magnesium gallium nitride Mg6Ga2N in Fm-3m, (111) facet, 14.9 Å thick layer by r²SCAN → surface energy 0.77 J/m2
intermetallic Ca3Zn4(010) surface in Immm, 6.6 Å thick layer by r2SCAN+rVV10 → surface energy 0.98 J/m2
intermetallic CaScPt2Ga2(11-20) surface in P-3m1, 8.7 Å thick layer by HSE12s (remark: doubtful: it includes the strain energy of another functional's geometry) → surface energy 1.37 J/m2
K2CuCoH6 in P-3m1, (11-20) surface, 8.3 Å film by r²SCAN → surface energy 0.45 J/m2